Computed values

Compound & Method & Remark & Result \\
\hline
AlClI2 adsorbed on Al-terminated Ni2Al3(10-11) & rev-vdW-DF2 & - & shortest Al_ads–Al_surf distance 2.53 angstrom; minimum bond length from adsorbed-species iodine to surface aluminum 2.79 angstrom; r(Al–Cl) within the adsorbate 2.13 angstrom; r(Al–I) within the adsorbate 2.74 angstrom \\
AlCpI adsorbed on Al-terminated NiAl(100) & rev-vdW-DF2 & an adsorbate's ring lies on the surface, and has nearly left its metal; some starts fell apart, so it may be short-lived & shortest Al_ads–Al_surf distance 2.55 angstrom; minimum bond length from adsorbed-species carbon to surface aluminum 2.03 angstrom; minimum bond length from adsorbed-species iodine to surface aluminum 2.81 angstrom; r(Al–C) within the adsorbate 1.98 angstrom; longest C–C bond in the adsorbed species 1.57 angstrom; r(Al–I) within the adsorbate 2.74 angstrom \\